{"formula": "a bilayer of H-MoSTe (Te-Mo-S from the bottom) on MoSe2 sliding from AbA BcB to AbA CaC stacking", "case": "sites lettered from the bottom, anions in capitals, strained to a common lattice", "xc": "optB86b-vdW", "remark": "not checked against measurements; sensitive to the choice of valence shells", "areal interlayer binding energy with AbA CaC stacking order [meV Å⁻²]": 25.44, "activation energy for sliding away from AbA CaC stacking [meV per unit cell]": 20.07, "sliding barrier per unit area Eb/A from AbA CaC stacking [meV Å⁻²]": 2.110, "ΔE_slide out of the AbA BcB stacking configuration [meV per unit cell]": 12.13, "maximum lateral restoring force per unit area for interlayer sliding out of AbA CaC stacking [MPa]": 527}
{"formula": "germanium vacancy close to the interface between SiO2 and Si0.75Ge0.25(110) strained to the Si lattice constant", "case": "6.5 Å into the Si0.75Ge0.25 from interface 2, at a site bonded to 1 Ge + 3 Si", "xc": "HSE06", "remark": "one site in one model; includes a wider rearrangement of the stack; this method missed its lab check", "vertical CTL from q = 0 to q = -1 with respect to the Si0.75Ge0.25 VBM [eV]": 0.70, "lattice relaxation energy following the vertical 0 → -1 transition [eV]": 0.20, "vertical CTL from q = -1 to q = 0 with respect to the Si0.75Ge0.25 VBM [eV]": 0.31, "lattice relaxation energy following the vertical -1 → 0 transition [eV]": 0.20, "configuration coordinate displacement ΔQ for the 0/-1 transition [amu^½ Å]": 3.9}
{"formula": "baddeleyite (ZrO2)", "case": "substitutional N on the O site paired with substitutional Cl on the O site, charge +1, spin 1/2, on the O site with 3 Zr at a mean 2.09 Å and the O site with 3 Zr at a mean 2.09 Å, about C1 symmetry, nucleus: O with 3 Zr at 2.10 to 2.13 Å, 2.72 Å from the atom with the most spin", "xc": "DD-PBE0 on HSE06 geometries", "remark": "this charge is never the stable one", "¹⁷O isotropic hyperfine coupling constant [MHz]": -17.6, "axial component of the ¹⁷O hyperfine tensor, (A∥ − A_iso)/2 [MHz]": -6.45, "¹⁷O NQCC [MHz]": 1.52, "site spin magnetisation (Voronoi-cell integration) [electrons]": 0.040}
{"formula": "extra Sr atom in PSG with P:Si = 1:8", "case": "charge +2, mean over cells", "xc": "r2SCAN", "remark": "the glass is a bond-switching model", "Sr Bader charge, transition-state configuration of migration [e]": 1.75, "saddle-point net spin moment for migration [μ_B]": 0.0, "dNN(Sr) at the migration transition state [Å]": 2.47, "deformation energy of the glass at the diffusion transition state [eV]": 1.50}